Simulation summary

compound & case & functional & remark & adsorption energy before reaction (negative if bound) [eV] & reaction energy (from the separated reactants to the separated products) [eV] & reaction energy (from the separated reactants to the separated products, at the best site found) [eV] & reaction energy (from the separated reactants to the adsorbed products, before desorption) [eV] & desorption energy of the gaseous product [eV] \\
\hline
Si(100)-(2×1) with NH$_{2}$-Si-Si-H dimers, all oriented the same way along the row & reaction N-H* + HfCl4 → N-HfCl3* + HCl (first ligand exchange), cell cross-section 1.18 nm² parallel to the surface & ωB97M-V//r²SCAN+rVV10 & not checked against measurements & -2.04 & 0.37 & -0.24 & -0.73 & 1.10 \\